When the recoil ejection of H from the surface of surface obtained by adding 1.2 H atoms per nm² to bare Mo(110) (hydrogen at the very top of the slab, attached through 3 H–Mo bonds, recoiling perpendicularly outward, 0 K, 0.84 nm² cell) is calculated with r²SCAN molecular dynamics (remark: this method missed its lab check on differences between elements' cohesive energies; from the kinematics of one elastic head-on hit from behind, so not a sputtering threshold), the incident He ion energy E$_{i}$ at which T$_{max}$ reaches the recoil threshold is 4.94 eV, the incident Ne ion energy E$_{i}$ at which T$_{max}$ reaches the recoil threshold is 17.5 eV, the incident Ar ion energy E$_{i}$ at which T$_{max}$ reaches the recoil threshold is 33.0 eV, the incident Kr ion energy E$_{i}$ at which T$_{max}$ reaches the recoil threshold is 67.5 eV, the incident Xe ion energy E$_{i}$ at which T$_{max}$ reaches the recoil threshold is 105 eV and the electron beam energy at the knock-on threshold is 1.46 keV.
We ran r²SCAN molecular dynamics on the recoil ejection of S from the surface of GaAs(100)-(2×2), ending in As-S pairs (θ = 0° kick along the outward normal to S, anchored by 2 S-Ga and 1 S-As bonds, 0.35 Å below the highest atom, 1.28 nm² cell, 0 K) (remark: not checked against measurements; from the kinematics of one elastic head-on hit from behind, so not a sputtering threshold) and found that its incident He ion energy E$_{i}$ at which T$_{max}$ reaches the recoil threshold is 17.9 eV, its incident Ne ion energy E$_{i}$ at which T$_{max}$ reaches the recoil threshold is 7.45 eV, its incident Ar ion energy E$_{i}$ at which T$_{max}$ reaches the recoil threshold is 7.15 eV, its incident Kr ion energy E$_{i}$ at which T$_{max}$ reaches the recoil threshold is 8.83 eV, its incident Xe ion energy E$_{i}$ at which T$_{max}$ reaches the recoil threshold is 11.2 eV and its electron beam energy at the knock-on threshold is 94.5 keV.
We ran r²SCAN molecular dynamics on the recoil ejection of I from the surface of surface obtained by adding 6.1 I atoms per nm² to bare Cu(111) (iodine at the very top of the slab, attached through 3 I–Cu bonds, recoiling perpendicularly outward, 0 K, 0.66 nm² cell) (remark: this method missed its lab check on differences between elements' cohesive energies; may be off, as the trajectory didn't conserve energy well; from the kinematics of one elastic head-on hit from behind, so not a sputtering threshold) and found that its incident He ion energy E$_{i}$ at which T$_{max}$ reaches the recoil threshold is 25.7 eV, its incident Ne ion energy E$_{i}$ at which T$_{max}$ reaches the recoil threshold is 6.43 eV, its incident Ar ion energy E$_{i}$ at which T$_{max}$ reaches the recoil threshold is 4.18 eV, its incident Kr ion energy E$_{i}$ at which T$_{max}$ reaches the recoil threshold is 3.18 eV, its incident Xe ion energy E$_{i}$ at which T$_{max}$ reaches the recoil threshold is 3.05 eV and its electron beam energy at the knock-on threshold is 153 keV.
When the recoil ejection of Mg from the surface of initially bare MgO(100), with O replaced by 2 F at 5.7 per nm² (θ = 0° kick along the outward normal to Mg, anchored by 1 Mg-O and 4 Mg-F bonds, 0.16 Å below the highest atom, 1.41 nm² cell, 0 K) is calculated with r²SCAN molecular dynamics (remark: not checked against measurements; from the kinematics of one elastic head-on hit from behind, so not a sputtering threshold), the incident He ion energy E$_{i}$ at which T$_{max}$ reaches the recoil threshold is 27.1 eV, the incident Ne ion energy E$_{i}$ at which T$_{max}$ reaches the recoil threshold is 13.3 eV, the incident Ar ion energy E$_{i}$ at which T$_{max}$ reaches the recoil threshold is 14.0 eV, the incident Kr ion energy E$_{i}$ at which T$_{max}$ reaches the recoil threshold is 18.8 eV, the incident Xe ion energy E$_{i}$ at which T$_{max}$ reaches the recoil threshold is 24.9 eV and the electron beam energy at the knock-on threshold is 129 keV.
When the recoil ejection of O from the surface of m-ZrO$_{2}$($\bar{1}$11) fluorinated to 18.0 F atoms/nm² (1.33 nm² cell at 0 K, O with 3 O-Zr bonds to the surface lying 1.89 Å below the highest atom, kick at 25° from the outward normal and a random open azimuth) is calculated with r²SCAN molecular dynamics (remark: not checked against measurements; from the kinematics of one elastic head-on hit from behind, so not a sputtering threshold), the incident He ion energy E$_{i}$ at which T$_{max}$ reaches the recoil threshold is 17.4 eV, the incident Ne ion energy E$_{i}$ at which T$_{max}$ reaches the recoil threshold is 11.3 eV, the incident Ar ion energy E$_{i}$ at which T$_{max}$ reaches the recoil threshold is 13.6 eV, the incident Kr ion energy E$_{i}$ at which T$_{max}$ reaches the recoil threshold is 20.6 eV, the incident Xe ion energy E$_{i}$ at which T$_{max}$ reaches the recoil threshold is 28.7 eV and the electron beam energy at the knock-on threshold is 75.5 keV.
When the recoil ejection of Br from the surface of initially bare amorphous HfO$_{2}$ surface modified by 7.5 added HBr per nm² (kick along the outward normal to the Br atom, which has no covalent bonds to the surface and lies 2.23 Å below the highest atom, 1.19 nm² cell at 0 K) is calculated with r²SCAN molecular dynamics (remark: not checked against measurements; it's an ion on the surface but leaves neutral, so this includes moving an electron; a learned potential made the glass; from the kinematics of one elastic head-on hit from behind, so not a sputtering threshold), the incident He ion energy E$_{i}$ at which T$_{max}$ reaches the recoil threshold is 28.4 eV, the incident Ne ion energy E$_{i}$ at which T$_{max}$ reaches the recoil threshold is 8.01 eV, the incident Ar ion energy E$_{i}$ at which T$_{max}$ reaches the recoil threshold is 5.80 eV, the incident Kr ion energy E$_{i}$ at which T$_{max}$ reaches the recoil threshold is 5.16 eV, the incident Xe ion energy E$_{i}$ at which T$_{max}$ reaches the recoil threshold is 5.48 eV and the electron beam energy at the knock-on threshold is 162 keV.
When the recoil ejection of Co from the surface of bare Co(0001) surface (θ = 0° kick along the outward normal to the uppermost atom (Co, 9 Co-Co bonds), 0.63 nm² cell, 0 K) is calculated with r²SCAN molecular dynamics (remark: this method missed its lab check on differences between elements' cohesive energies; from the kinematics of one elastic head-on hit from behind, so not a sputtering threshold), the incident He ion energy E$_{i}$ at which T$_{max}$ reaches the recoil threshold is 26.9 eV, the incident Ne ion energy E$_{i}$ at which T$_{max}$ reaches the recoil threshold is 8.44 eV, the incident Ar ion energy E$_{i}$ at which T$_{max}$ reaches the recoil threshold is 6.66 eV, the incident Kr ion energy E$_{i}$ at which T$_{max}$ reaches the recoil threshold is 6.61 eV, the incident Xe ion energy E$_{i}$ at which T$_{max}$ reaches the recoil threshold is 7.50 eV and the electron beam energy at the knock-on threshold is 150 keV.
When the recoil ejection of Cl from the surface of initially bare cubic TaN(100), then modified (added Cl: 5.2 per nm²) (topmost Cl, bonded to 1 surface Ta atom, initial velocity along the outward normal, 0.77 nm² supercell, T = 0 K) is calculated with r²SCAN molecular dynamics (remark: not checked against measurements; the fragment may still share charge with the slab where its flight was stopped; r2SCAN probably overstates the slab's magnetism; from the kinematics of one elastic head-on hit from behind, so not a sputtering threshold), the incident He ion energy E$_{i}$ at which T$_{max}$ reaches the recoil threshold is 11.9 eV, the incident Ne ion energy E$_{i}$ at which T$_{max}$ reaches the recoil threshold is 4.68 eV, the incident Ar ion energy E$_{i}$ at which T$_{max}$ reaches the recoil threshold is 4.34 eV, the incident Kr ion energy E$_{i}$ at which T$_{max}$ reaches the recoil threshold is 5.18 eV, the incident Xe ion energy E$_{i}$ at which T$_{max}$ reaches the recoil threshold is 6.47 eV and the electron beam energy at the knock-on threshold is 65.7 keV.
When the recoil ejection of C from the surface of Si–H-terminated 4H-SiC(0001) (one H on each outermost Si) (PKA: C with 4 C–Si bonds to the surface, depth from topmost atom: 2.10 Å, direction: outward normal, cell: 0.98 nm², temperature: 0 K) is calculated with r²SCAN molecular dynamics (remark: not checked against measurements; from the kinematics of one elastic head-on hit from behind, so not a sputtering threshold), the incident He ion energy E$_{i}$ at which T$_{max}$ reaches the recoil threshold is 25.7 eV, the incident Ne ion energy E$_{i}$ at which T$_{max}$ reaches the recoil threshold is 20.6 eV, the incident Ar ion energy E$_{i}$ at which T$_{max}$ reaches the recoil threshold is 27.1 eV, the incident Kr ion energy E$_{i}$ at which T$_{max}$ reaches the recoil threshold is 43.9 eV, the incident Xe ion energy E$_{i}$ at which T$_{max}$ reaches the recoil threshold is 62.7 eV and the electron beam energy at the knock-on threshold is 96.4 keV.
We ran r²SCAN molecular dynamics on the recoil ejection of O from the surface of bare anatase TiO2(101) (kick 25° from the outward normal at a random open azimuth to the O atom, which has 2 O-Ti bonds to the surface and is outermost, 1.16 nm² cell at 0 K) (remark: not checked against measurements; from the kinematics of one elastic head-on hit from behind, so not a sputtering threshold) and found that its incident He ion energy E$_{i}$ at which T$_{max}$ reaches the recoil threshold is 14.5 eV, its incident Ne ion energy E$_{i}$ at which T$_{max}$ reaches the recoil threshold is 9.41 eV, its incident Ar ion energy E$_{i}$ at which T$_{max}$ reaches the recoil threshold is 11.4 eV, its incident Kr ion energy E$_{i}$ at which T$_{max}$ reaches the recoil threshold is 17.2 eV, its incident Xe ion energy E$_{i}$ at which T$_{max}$ reaches the recoil threshold is 24.0 eV and its electron beam energy at the knock-on threshold is 63.7 keV.
When the recoil ejection of O from the surface of surface obtained by adding 13.1 O atoms per nm² to bare Ru(10$\bar{1}$0) (oxygen at the very top of the slab, attached through 2 O–Ru bonds, recoiling perpendicularly outward, 0 K, 0.92 nm² cell) is calculated with r²SCAN molecular dynamics (remark: this method missed its lab check on differences between elements' cohesive energies; from the kinematics of one elastic head-on hit from behind, so not a sputtering threshold), the incident He ion energy E$_{i}$ at which T$_{max}$ reaches the recoil threshold is 7.68 eV, the incident Ne ion energy E$_{i}$ at which T$_{max}$ reaches the recoil threshold is 4.98 eV, the incident Ar ion energy E$_{i}$ at which T$_{max}$ reaches the recoil threshold is 6.02 eV, the incident Kr ion energy E$_{i}$ at which T$_{max}$ reaches the recoil threshold is 9.13 eV, the incident Xe ion energy E$_{i}$ at which T$_{max}$ reaches the recoil threshold is 12.7 eV and the electron beam energy at the knock-on threshold is 34.7 keV.